Relaxed structures from a DFT study of Si on As's site at the Al core of the 30° Shockley partial in AlAs (F-43m)

They can include metastable forms and reference structures, such as a clean host or a free molecule. Learned potentials proposed many of the starting structures, and made any amorphous part.

The defect in the dipole's cell (Al288As287Si, charge +2, net moment 1 μB), relaxed in r2SCAN:
576
Lattice="21.4726 -19.6914 0.9582 20.3661 19.6914 -0.876 0 0 16.0645" pbc="T T T"
As 12.51 9.415 -0.371
Al 14.844 10.233 -0.257
Al 28.771 10.231 -0.309
As 17.217 6.146 -0.198
As 24.187 6.137 -0.155
Al 19.539 6.958 -0.162
Al 26.491 6.964 -0.206
As 19.511 9.415 -0.189
As 26.463 9.413 -0.225
Al 21.83 10.229 -0.179
As 14.865 12.703 -0.245
As 21.831 12.687 -0.158
Al 17.2 13.516 -0.171
Al 24.145 13.503 -0.182
As 21.945 2.859 -0.069
Al 17.287 3.691 -0.125
Al 24.247 3.682 -0.085
As 17.256 15.98 -0.096
As 24.167 15.961 -0.115
Al 19.596 16.81 -0.066
Al 15.241 0.42 0.048
As 12.996 -0.457 0.13
As 19.775 -0.409 0.062
As 26.729 -0.425 0.094
Al 22.085 0.406 0.055
Al 29 0.438 0.075
As 17.595 -3.68 0.205
As 24.584 -3.692 0.219
Al 19.906 -2.864 0.176
Al 13.016 -2.919 0.281
Al 26.905 -2.882 0.262
As 29.323 -6.977 0.397
As 31.659 -3.662 0.405
Al 10.743 -6.303 0.462
Al 31.649 -6.14 0.489
As 10.778 -3.893 0.467
As 8.403 -7.019 0.591
Al 6.1 -2.898 0.703
Al 34.002 -2.847 0.712
As 6.147 -0.426 0.839
Si 34.161 -0.395 0.821
Al 3.909 0.446 0.939
As 41.241 -0.415 1.042
Al 38.938 0.421 1.095
As 4.237 2.887 1.193
Al 6.598 3.684 1.266
Al 34.596 3.798 1.433
As 6.653 6.144 1.373
As 34.593 6.233 1.494
Al 32.22 0.704 1.57
Al 9 6.927 1.559
Al 11.344 10.251 1.617
As 11.442 2.82 1.667
As 32.264 3.086 1.712
As 13.707 6.139 1.715
Al 29.946 7.025 1.697
As 29.939 9.464 1.693
As 9.595 -0.611 1.753
Al 13.765 3.68 1.792
As 27.656 6.164 1.802
Al 16.038 6.957 1.795
As 16.02 9.418 1.76
As 22.991 9.411 1.827
Al 18.348 10.232 1.816
Al 25.303 10.226 1.792
As 18.361 12.694 1.834
As 25.296 12.68 1.811
As 18.461 2.866 1.907
As 25.409 2.862 1.934
Al 20.776 3.683 1.927
Al 27.69 3.714 1.868
As 20.707 6.139 1.856
Al 23.021 6.955 1.851
Al 20.685 13.512 1.859
As 20.736 15.972 1.929
Al 23.058 16.805 1.918
Al 21.084 -15.978 2.15
As 16.314 -0.409 2.11
As 23.254 -0.421 2.08
As 30.171 -0.403 2.134
Al 11.787 0.406 2.057
Al 18.618 0.415 2.07
Al 25.547 0.41 2.077
As 18.763 -16.809 2.181
As 21.146 -13.519 2.236
Al 23.471 -12.703 2.25
As 21.081 -3.686 2.194
Al 16.442 -2.865 2.215
Al 23.395 -2.876 2.207
Al 16.543 -12.663 2.292
As 16.535 -10.215 2.325
As 23.492 -10.242 2.283
Al 18.851 -9.407 2.282
Al 25.82 -9.433 2.331
As 18.824 -6.953 2.27
As 25.812 -6.968 2.309
Al 14.183 -6.155 2.349
Al 21.141 -6.143 2.257
As 14.142 -3.698 2.309
As 28.107 -3.685 2.305
Al 28.14 -6.157 2.383
Al 9.563 -3.012 2.392
Al 30.439 -2.869 2.359
As 30.493 -10.286 2.476
Al 11.894 -9.435 2.466
As 11.881 -6.992 2.496
As 32.831 -6.958 2.526
Al 7.239 -6.204 2.609
Al 35.165 -6.137 2.7
As 7.252 -3.754 2.66
Al 7.495 0.416 2.729
As 35.192 -3.656 2.753
Al 37.547 -2.863 2.857
As 2.838 -0.422 2.953
As 37.637 -0.388 3.032
Al 0.551 0.425 2.993
Al 35.314 0.512 3.001
As 7.819 2.824 3.261
As 35.658 2.924 3.425
Al 33.438 7.011 3.535
Al 10.19 3.589 3.608
As 10.182 6.073 3.596
As 12.513 9.412 3.646
Al 31.08 3.816 3.737
As 31.112 6.245 3.694
Al 12.512 6.935 3.701
Al 28.773 10.262 3.71
As 14.948 2.86 3.84
As 17.213 6.138 3.819
Al 26.492 6.972 3.815
As 19.513 9.415 3.828
As 26.469 9.424 3.793
Al 14.844 10.238 3.751
Al 21.834 10.232 3.838
As 14.862 12.709 3.753
Al 17.196 13.52 3.834
Al 24.161 13.514 3.835
As 21.95 2.862 3.949
As 28.838 2.9 3.886
Al 17.278 3.68 3.896
Al 24.25 3.689 3.936
As 24.189 6.142 3.863
Al 19.537 6.955 3.856
As 21.843 12.693 3.859
As 17.246 15.987 3.894
As 24.213 15.978 3.9
Al 19.582 16.81 3.938
As 22.227 -16.808 4.148
As 19.8 -0.415 4.077
As 26.707 -0.422 4.109
Al 15.091 0.413 4.085
Al 22.094 0.409 4.075
Al 28.972 0.461 4.085
Al 17.617 -15.965 4.198
Al 24.559 -15.98 4.166
As 17.61 -3.689 4.22
As 24.576 -3.694 4.236
Al 19.915 -2.869 4.194
As 12.752 -0.423 4.193
As 17.67 -13.507 4.286
As 24.627 -13.522 4.26
Al 19.991 -12.691 4.251
Al 26.961 -12.713 4.329
As 20.003 -10.233 4.287
Al 15.377 -9.416 4.347
Al 22.325 -9.421 4.287
As 15.354 -6.966 4.341
As 22.306 -6.962 4.273
Al 24.63 -6.156 4.303
Al 17.664 -6.144 4.28
Al 12.959 -2.876 4.301
Al 26.895 -2.88 4.28
As 13.069 -10.244 4.439
As 26.992 -10.247 4.351
As 29.335 -6.96 4.414
As 31.683 -3.615 4.424
Al 29.327 -9.44 4.459
Al 10.688 -6.137 4.487
Al 31.663 -6.112 4.504
As 10.645 -3.649 4.498
As 8.393 -6.982 4.609
Al 6.173 -2.9 4.715
Al 34.042 -2.836 4.779
As 6.429 -0.433 4.808
Al 4.087 0.414 4.928
As 41.18 -0.414 5.029
Al 38.885 0.432 5.05
As 34.223 -0.361 5.087
As 4.266 2.87 5.201
Al 6.615 3.675 5.266
As 6.662 6.139 5.377
Al 34.569 3.793 5.474
As 34.59 6.229 5.53
Al 9.004 6.929 5.567
Al 11.345 10.254 5.63
As 11.4 2.791 5.708
As 32.255 3.052 5.72
As 13.697 6.122 5.735
Al 29.94 7.037 5.709
As 29.936 9.473 5.704
Al 13.743 3.656 5.818
As 27.656 6.163 5.821
Al 16.029 6.951 5.809
As 16.015 9.416 5.771
As 22.991 9.409 5.845
Al 18.344 10.234 5.828
Al 25.302 10.223 5.811
As 18.357 12.699 5.843
As 25.292 12.675 5.834
As 18.467 2.866 5.922
Al 20.78 3.683 5.945
Al 27.693 3.712 5.904
As 20.71 6.138 5.873
Al 23.023 6.954 5.871
Al 20.683 13.516 5.868
As 20.733 15.98 5.932
Al 23.057 16.813 5.918
As 25.409 2.864 5.956
As 16.332 -0.415 6.066
As 23.247 -0.421 6.106
As 30.116 -0.425 6.108
Al 18.629 0.414 6.06
Al 25.539 0.41 6.1
Al 32.264 0.672 6.131
As 18.746 -16.808 6.184
Al 21.071 -15.977 6.159
As 21.139 -13.519 6.249
As 21.08 -3.687 6.217
Al 16.441 -2.87 6.216
Al 23.394 -2.876 6.227
Al 16.54 -12.668 6.313
Al 23.464 -12.698 6.265
As 16.533 -10.218 6.349
As 23.489 -10.239 6.298
Al 18.85 -9.409 6.301
Al 25.818 -9.433 6.349
As 18.822 -6.954 6.292
As 25.81 -6.969 6.325
Al 14.187 -6.16 6.349
Al 21.139 -6.144 6.277
As 14.143 -3.706 6.286
As 28.098 -3.693 6.319
Al 11.661 0.393 6.275
Al 11.894 -9.439 6.446
As 11.883 -6.997 6.44
Al 28.138 -6.16 6.399
Al 30.424 -2.871 6.375
As 30.495 -10.283 6.489
As 32.837 -6.955 6.539
Al 7.235 -6.216 6.645
Al 9.536 -3.008 6.631
Al 35.179 -6.163 6.715
As 7.231 -3.77 6.718
As 35.232 -3.691 6.775
Al 37.59 -2.886 6.879
As 2.843 -0.409 6.895
Al 7.368 0.441 6.949
Al 0.54 0.426 6.957
As 37.803 -0.426 7.07
Al 35.535 0.426 7.088
As 9.541 -0.603 7.252
As 7.782 2.859 7.297
As 35.684 2.881 7.427
Al 10.167 3.608 7.637
As 10.174 6.087 7.613
Al 33.431 7.045 7.554
Al 31.109 3.856 7.742
As 31.108 6.277 7.706
Al 12.508 6.94 7.716
As 12.512 9.417 7.661
Al 28.772 10.232 7.738
As 17.217 6.146 7.832
Al 26.493 6.965 7.837
As 19.51 9.417 7.841
As 26.464 9.414 7.813
Al 14.847 10.233 7.769
As 14.869 12.703 7.776
As 14.969 2.862 7.853
As 28.873 2.883 7.901
Al 17.288 3.692 7.907
As 24.188 6.137 7.884
Al 19.539 6.959 7.87
Al 21.83 10.231 7.853
As 21.829 12.69 7.872
Al 17.205 13.515 7.856
Al 24.144 13.504 7.85
As 17.265 15.98 7.928
As 24.165 15.962 7.915
As 21.948 2.86 7.97
Al 24.251 3.682 7.96
Al 19.603 16.811 7.96
As 19.775 -0.409 8.103
As 26.698 -0.426 8.129
Al 15.242 0.42 8.082
Al 22.085 0.406 8.104
Al 28.967 0.422 8.109
As 22.223 -16.808 8.151
Al 17.625 -15.971 8.214
Al 24.56 -15.984 8.168
As 17.595 -3.68 8.238
Al 19.905 -2.864 8.212
As 12.996 -0.457 8.163
As 17.676 -13.513 8.302
As 24.628 -13.524 8.266
Al 19.994 -12.693 8.268
Al 26.965 -12.722 8.339
As 20.006 -10.235 8.303
Al 22.327 -9.422 8.305
As 22.31 -6.963 8.29
Al 24.632 -6.155 8.32
Al 17.656 -6.136 8.298
As 24.579 -3.696 8.253
Al 13.016 -2.919 8.314
Al 26.898 -2.88 8.299
As 26.994 -10.253 8.365
Al 15.371 -9.404 8.364
As 15.342 -6.952 8.36
As 29.339 -6.961 8.429
As 31.695 -3.617 8.429
As 13.052 -10.203 8.457
Al 29.328 -9.442 8.475
Al 10.743 -6.302 8.497
Al 31.668 -6.115 8.519
As 10.778 -3.892 8.501
As 8.403 -7.018 8.63
Al 6.099 -2.898 8.734
Al 34.069 -2.886 8.784
As 6.144 -0.426 8.867
Al 3.904 0.447 8.963
As 34.38 -0.434 9.087
As 41.254 -0.414 9.061
Al 38.957 0.426 9.106
Al 32.24 0.674 9.114
As 4.236 2.888 9.222
Al 6.597 3.685 9.297
As 6.653 6.146 9.404
Al 34.593 3.785 9.458
As 34.598 6.222 9.526
Al 9 6.928 9.59
Al 11.344 10.253 9.648
As 11.441 2.82 9.699
As 32.292 3.018 9.698
As 13.707 6.138 9.746
Al 29.959 7.007 9.75
As 29.944 9.45 9.737
As 9.592 -0.61 9.784
Al 13.764 3.68 9.823
As 27.665 6.156 9.84
Al 16.038 6.956 9.825
As 16.02 9.416 9.788
Al 18.347 10.232 9.846
Al 25.301 10.228 9.827
As 25.294 12.682 9.845
As 18.461 2.867 9.941
Al 27.714 3.704 9.904
As 20.706 6.141 9.889
Al 23.02 6.957 9.886
As 22.989 9.413 9.861
As 18.361 12.693 9.865
Al 20.685 13.513 9.89
Al 23.057 16.807 9.95
As 25.426 2.861 9.975
Al 20.776 3.685 9.963
As 20.736 15.974 9.961
As 16.313 -0.409 10.145
As 23.273 -0.417 10.127
As 30.264 -0.382 10.093
Al 11.784 0.406 10.089
Al 18.617 0.416 10.107
Al 25.574 0.408 10.135
As 18.758 -16.807 10.205
Al 21.081 -15.977 10.176
As 21.083 -3.685 10.228
Al 16.441 -2.865 10.249
Al 23.398 -2.873 10.242
As 21.146 -13.518 10.266
Al 16.545 -12.668 10.323
Al 23.472 -12.702 10.28
As 23.494 -10.24 10.314
Al 18.852 -9.408 10.314
As 18.825 -6.954 10.302
As 25.819 -6.963 10.34
Al 21.142 -6.142 10.29
As 14.142 -3.699 10.342
As 28.124 -3.678 10.331
As 16.536 -10.219 10.357
Al 25.823 -9.429 10.363
Al 14.182 -6.156 10.382
Al 28.148 -6.149 10.414
Al 9.56 -3.01 10.425
Al 30.454 -2.84 10.379
As 30.494 -10.283 10.508
Al 11.894 -9.437 10.501
As 11.88 -6.993 10.529
As 32.835 -6.954 10.558
Al 7.237 -6.202 10.645
Al 35.18 -6.172 10.738
As 7.25 -3.752 10.694
As 35.233 -3.7 10.804
Al 7.491 0.416 10.759
Al 37.585 -2.878 10.899
As 2.843 -0.421 10.981
Al 0.559 0.427 11.02
As 37.769 -0.41 11.091
Al 35.497 0.488 11.127
As 7.817 2.824 11.292
As 35.676 2.924 11.453
Al 10.188 3.588 11.639
As 10.18 6.071 11.627
Al 33.443 7.002 11.565
As 31.141 6.17 11.727
Al 12.51 6.933 11.732
As 12.511 9.41 11.677
Al 28.774 10.257 11.745
Al 31.148 3.718 11.77
Al 26.494 6.969 11.847
As 26.469 9.422 11.826
Al 14.847 10.223 11.786
As 14.869 12.689 11.794
As 14.945 2.86 11.872
As 28.876 2.885 11.923
Al 17.275 3.681 11.928
As 17.21 6.14 11.851
As 24.19 6.143 11.896
Al 19.534 6.957 11.888
As 19.51 9.416 11.861
Al 21.831 10.234 11.87
As 21.84 12.696 11.892
Al 17.2 13.509 11.872
Al 24.158 13.516 11.867
As 17.256 15.973 11.944
As 24.211 15.98 11.934
As 21.954 2.863 11.981
Al 24.256 3.689 11.968
Al 19.59 16.804 11.978
As 19.805 -0.413 12.112
As 26.809 -0.413 12.148
Al 15.087 0.413 12.117
Al 22.101 0.41 12.112
Al 29.114 0.455 12.113
As 22.226 -16.805 12.175
Al 17.631 -15.962 12.233
Al 24.558 -15.979 12.196
Al 19.917 -2.868 12.227
As 12.749 -0.424 12.225
As 17.678 -13.505 12.318
As 24.628 -13.52 12.29
Al 19.998 -12.688 12.283
As 20.007 -10.23 12.319
Al 22.329 -9.417 12.319
As 22.313 -6.956 12.305
Al 17.664 -6.144 12.312
Al 24.637 -6.149 12.334
As 17.611 -3.689 12.253
As 24.591 -3.686 12.266
Al 12.957 -2.877 12.333
Al 26.914 -2.874 12.309
Al 26.962 -12.711 12.36
As 26.994 -10.245 12.383
Al 15.378 -9.419 12.379
As 15.355 -6.968 12.373
As 29.341 -6.956 12.444
As 13.07 -10.252 12.47
Al 29.329 -9.437 12.492
Al 10.686 -6.137 12.519
Al 31.668 -6.102 12.537
As 10.643 -3.65 12.53
As 31.695 -3.603 12.453
As 8.393 -6.986 12.643
Al 6.17 -2.897 12.748
Al 34.075 -2.88 12.818
As 6.427 -0.431 12.841
Al 4.085 0.415 12.962
As 34.367 -0.421 13.092
As 41.228 -0.423 13.075
Al 38.951 0.43 13.114
As 4.263 2.871 13.232
Al 6.613 3.674 13.298
As 6.661 6.138 13.409
Al 34.599 3.796 13.517
As 34.599 6.23 13.559
Al 9.002 6.927 13.599
As 11.398 2.79 13.74
Al 29.956 7.007 13.726
As 29.943 9.449 13.729
Al 11.343 10.25 13.661
As 32.316 2.964 13.801
Al 13.741 3.656 13.85
As 13.695 6.121 13.767
As 27.663 6.156 13.848
Al 16.028 6.949 13.844
As 16.014 9.413 13.81
Al 25.3 10.224 13.84
Al 27.705 3.705 13.925
As 20.707 6.139 13.903
Al 23.02 6.955 13.9
As 22.988 9.41 13.876
Al 18.343 10.231 13.864
As 18.357 12.695 13.883
As 25.29 12.676 13.865
Al 20.683 13.514 13.905
As 18.465 2.867 13.952
As 25.42 2.86 13.983
Al 20.778 3.685 13.973
As 20.735 15.976 13.974
Al 23.057 16.813 13.955
As 16.329 -0.416 14.097
As 23.277 -0.417 14.132
Al 18.626 0.414 14.089
Al 25.581 0.407 14.119
As 18.762 -16.804 14.221
Al 21.082 -15.973 14.193
As 21.086 -3.684 14.248
Al 16.44 -2.87 14.247
As 30.273 -0.4 14.205
As 21.145 -13.515 14.283
Al 16.549 -12.666 14.345
Al 23.469 -12.695 14.297
As 23.492 -10.235 14.33
Al 18.853 -9.406 14.333
As 18.826 -6.951 14.324
Al 21.144 -6.141 14.308
As 14.142 -3.708 14.318
As 28.112 -3.684 14.347
Al 23.402 -2.873 14.256
Al 11.66 0.393 14.307
Al 32.504 0.577 14.257
As 16.537 -10.216 14.381
Al 25.821 -9.429 14.38
As 25.815 -6.964 14.356
Al 14.186 -6.162 14.38
Al 28.144 -6.155 14.429
Al 30.443 -2.872 14.422
As 30.493 -10.287 14.521
Al 11.894 -9.443 14.474
As 11.882 -7.001 14.471
As 32.832 -6.961 14.571
Al 7.233 -6.213 14.675
As 7.23 -3.768 14.749
Al 9.535 -3.007 14.663
Al 35.178 -6.183 14.752
As 35.227 -3.726 14.822
Al 37.577 -2.896 14.919
As 2.853 -0.411 14.938
Al 0.552 0.424 15.01
Al 7.367 0.441 14.983
As 37.838 -0.437 15.111
Al 35.595 0.461 15.115
As 9.541 -0.603 15.286
As 7.781 2.859 15.329
As 35.721 2.912 15.468
As 10.173 6.086 15.646
Al 33.434 7.045 15.58
Al 10.167 3.608 15.67
As 31.115 6.258 15.734
Al 12.507 6.939 15.749
Al 31.107 3.833 15.763
As 14.969 2.862 15.885
As 28.866 2.889 15.936
As 22.226 -16.809 16.189
Al 24.562 -15.985 16.203
Al 17.654 -15.951 16.253
As 17.688 -13.498 16.337
As 24.627 -13.526 16.299
Al 20.004 -12.684 16.302
As 20.011 -10.228 16.336
Al 22.331 -9.417 16.337
As 22.313 -6.959 16.322
Al 17.656 -6.136 16.329
Al 26.963 -12.726 16.371
As 26.988 -10.259 16.398
Al 15.371 -9.404 16.395
As 15.341 -6.951 16.392
Al 24.635 -6.152 16.351
As 13.051 -10.203 16.487
Al 29.321 -9.453 16.508
